DFT-LDA run on Zr2Ti2BiSb (I4mm, #107), (100)-oriented surface, 4.0 Å thick (remark: doubtful: it includes the strain energy of another functional's geometry) finished: surface energy = 1.82 J/m²
EAM (force field) run on Ag2CuAl2 (Imm2, #44), (010)-oriented surface, 3.8 Å thick finished: surface energy = 1.18 J/m²
PET-OMat-S (machine-learned potential) run on Pd2B (Pnnm), (110) surface, 13.8 Å film finished: surface energy = 1.22 J/m²
DFT-LDA run on HfIrCoAl (F-43m, #216), (110)-oriented surface, 8.7 Å thick (remark: doubtful: it includes the strain energy of another functional's geometry) finished: surface energy = 2.20 J/m²
DFT (r2SCAN) run on ScRhGe (Pnma, #62), (010)-oriented surface, 8.2 Å thick finished: surface energy = 1.88 J/m²
PET-OMAD-S (machine-learned potential) run on SnHg3Se4 (I-42m, #121), (100)-oriented surface, 6.3 Å thick finished: surface energy = 0.28 J/m²
hybrid DFT (HSE06) run on SrCu2AsSb (P4/nmm), (100) surface, 4.4 Å film (remark: doubtful: it includes the strain energy of another functional's geometry) finished: surface energy = 0.65 J/m²
hybrid DFT (HSE06) run on MgZn3O4 (Cmcm), (010) surface, 7.8 Å film (remark: doubtful: it includes the strain energy of another functional's geometry) finished: surface energy = 2.76 J/m²
hybrid DFT (HSE06) run on CaMgZn2Al (I-4m2), (100) surface, 10.5 Å film (remark: doubtful: it includes the strain energy of another functional's geometry) finished: surface energy = 0.95 J/m²
DFT (PBEsol) run on BaPt4B4 (I4/m, #87), (001)-oriented surface, 3.5 Å thick finished: surface energy = 1.33 J/m²
DFT (PBEsol) run on Ti8In (I4/mmm, #139), (100)-oriented surface, 17.7 Å thick finished: surface energy = 2.30 J/m²
DFT (PBEsol) run on WMo2Ge4Si2 (Fmm2, #42), (010)-oriented surface, 12.1 Å thick finished: surface energy = 1.94 J/m²
AM05 run on WCr5 (C2/m, #12), (110)-oriented surface, 11.0 Å thick (remark: doubtful: it includes the strain energy of another functional's geometry) finished: surface energy = 3.89 J/m²
DFT (r2SCAN) run on CaCo4As2 (P42/mnm), (100) surface, 14.4 Å film finished: surface energy = 1.10 J/m²
DFT (PBEsol) run on MgSc2N (P63/mmc), (11-20) surface, 4.8 Å film finished: surface energy = 1.50 J/m²
DFT (PBEsol) run on cubic Rb3Bi (Fm-3m), (110) surface, 6.3 Å film finished: surface energy = 0.17 J/m²
HISS run on Ti3C2O (C2/m, #12), (010)-oriented surface, 9.1 Å thick (remark: doubtful: it includes the strain energy of another functional's geometry) finished: surface energy = 2.74 J/m²
hybrid DFT (HSE06) run on SrHOBr (C2/m, #12), (010)-oriented surface, 8.5 Å thick finished: surface energy = 0.37 J/m²
DFT (r2SCAN) run on Co3Pt3Ni2 (Immm, #71), (100)-oriented surface, 3.6 Å thick finished: surface energy = 2.20 J/m²
PET-OMat-S (machine-learned potential) run on Fe3Co2Ni2 (R3m, #160), (11-20)-oriented surface, 3.7 Å thick finished: surface energy = 2.35 J/m²
r2SCAN+SOC run on Ta3Pd (Cmmm), (010) surface, 11.0 Å film (remark: doubtful: it includes the strain energy of another functional's geometry) finished: surface energy = 2.48 J/m²
DFT (r2SCAN) run on In4PSb3 (R3m), (11-20) surface, 4.5 Å film finished: surface energy = 0.37 J/m²
BLYP run on La2Ni (C2/m, #12), (110)-oriented surface, 14.0 Å thick (remark: doubtful: it includes the strain energy of another functional's geometry) finished: surface energy = 0.79 J/m²
DFT (PBEsol) run on PrRuGe (P4/nmm, #129), (100)-oriented surface, 4.2 Å thick finished: surface energy = 1.37 J/m²
r2SCAN+D3(BJ) run on rock-salt sodium hydride, (001)-oriented surface, 14.3 Å thick (remark: doubtful: it includes the strain energy of another functional's geometry) finished: surface energy = 0.36 J/m²
hybrid DFT (HSE06) run on ZrTiAs2Te2 (Imm2), (100) surface, 5.4 Å film (remark: doubtful: it includes the strain energy of another functional's geometry) finished: surface energy = 0.90 J/m²
DFT (r2SCAN) run on Cu3AsSe4 (Pmn21, #31), (010)-oriented surface, 13.4 Å thick finished: surface energy = 0.27 J/m²
r2SCAN+D3(BJ) run on Ti4Nb3 (I4/mmm, #139), (110)-oriented surface, 4.6 Å thick finished: surface energy = 2.38 J/m²
hybrid DFT (HSE06) run on Mg2Pd5Al (Pbam, #55), (100)-oriented surface, 5.4 Å thick (remark: doubtful: it includes the strain energy of another functional's geometry) finished: surface energy = 1.51 J/m²
DFT (r2SCAN) run on barium trisulfide (Aea2, #41), (100)-oriented surface, 6.8 Å thick finished: surface energy = 0.30 J/m²
HISS run on quartz-type germanium oxide, (10-11)-oriented surface, 6.9 Å thick (remark: doubtful: it includes the strain energy of another functional's geometry) finished: surface energy = 1.42 J/m²
DFT (PBEsol) run on VCr5 (Cmmm), (010) surface, 18.0 Å film finished: surface energy = 3.57 J/m²